DFT results

* La2ZnN2 in I4/mmm, Ga-on-Zn substitution, 1/5 substitution: PBEsol substitution energy -0.50 eV
* TaCo2 in Fd-3m, In-on-Co substitution, 1/16 substitution: optB88-vdW (remark: doubtful: it includes the strain energy of another functional's geometry) substitution energy 1.71 eV
* PdRhSe3 in R-3, Nb substituting for Rh, 1 in 6: PBEsol substitution energy -0.47 eV
* L12 NbRu3 in Pm-3m, Zr-on-Ru substitution, 1/24 substitution: r²SCAN (remark: doubtful) substitution energy 0.19 eV
* ordered MgSn0.5Si0.5N2 in P21, C-on-N substitution (site 4 of 4), 1/16 substitution: optB88-vdW (remark: doubtful: it includes the strain energy of another functional's geometry) substitution energy 3.67 eV
* BaTaRuAs2 in I-4m2, Si-on-As substitution, 1/10 substitution: PET-OMat-S (machine-learned potential) substitution energy 0.76 eV
* As5Te7I in P1, Si-on-As substitution (site 1 of 5), 1/10 substitution: MS-B86bl (remark: doubtful: it includes the strain energy of another functional's geometry) substitution energy 0.64 eV
* Ta4Nb3V in P4/mmm, Pb-on-Nb substitution (14-fold site), 1/12 substitution: rev-vdW-DF2 (remark: doubtful: it includes the strain energy of another functional's geometry) substitution energy 1.18 eV
* BeCd3Se4 in P-43m, Tl-on-Cd substitution, 1/12 substitution: PET-OMat-S (machine-learned potential) substitution energy 1.25 eV
* NaHS in R3m, Sb-on-S substitution, 1/12 substitution: HSE06 (remark: doubtful: it includes the strain energy of another functional's geometry) substitution energy 3.43 eV
* CaGeO3 perovskite in Pnma, P-on-O substitution (4-fold site), 1/24 substitution: r²SCAN substitution energy 7.92 eV
* Zr2MnIr2NiAl2 in P-4m2, Ta substituting for Zr, 1 in 8: PBEsol substitution energy 0.16 eV
* V5S8 in C2/m, La-on-vanadium substitution (site 3 of 3), 1/10 substitution: r²SCAN substitution energy -1.46 eV
* Mg3SnSe4 in I-42m, Pb-on-Sn substitution, 1/5 substitution: rSCAN (remark: doubtful: it includes the strain energy of another functional's geometry) substitution energy -0.65 eV
* Sn3Ge13 in Cm, Sb substituting for Sn (site 1 of 3), 1 in 6: r2SCAN+SOC (remark: doubtful: it includes the strain energy of another functional's geometry) substitution energy 0.25 eV
* HfZrAg in I4mm, Na substituting for Zr, 1 in 9: PBEsol substitution energy 2.03 eV
* Pd3In in Pm-3m, Sb-on-In substitution, 1/8 substitution: LDA (remark: doubtful: it includes the strain energy of another functional's geometry) substitution energy -0.05 eV
* zincblende HgSe in F-43m, Ca-on-Hg substitution, 1/16 substitution: SevenNet-l3i5 (machine-learned potential) substitution energy -2.87 eV
* La2CuO4 in Cmce, Pb-on-La substitution, 1/8 substitution: PBEsol substitution energy 6.01 eV
* GeSi2 in Fmmm, As-on-Ge substitution (next to 2 Ge and 2 Si), 1/12 substitution: r²SCAN substitution energy 0.34 eV
* β-Ca3N2, Bi-on-Ca substitution, 1/18 substitution: PBEsol substitution energy 2.47 eV
* BaSe3 in Pc, Bi-on-Se substitution (site 3 of 3), 1/24 substitution: r²SCAN substitution energy 1.07 eV
* SrCu2O2 in I41/amd, Rh-on-Cu substitution, 1/12 substitution: r²SCAN (remark: doubtful: the cell isn't fully relaxed) substitution energy 1.55 eV
* NaBe4As3 in P4/mmm, Hg-on-Na substitution, 1/8 substitution: r2SCAN+D3(BJ)-ATM substitution energy 2.27 eV